According to SevenNet-l3i5 (machine-learned potential), trigonal PbRu₂O₆ (lead ruthenium oxide) (space group P3̄1m, #162) (keeping the PbMn₂O₆ lattice) (remark: without LO-TO splitting) has a top zone-centre optical mode of 561 cm⁻¹.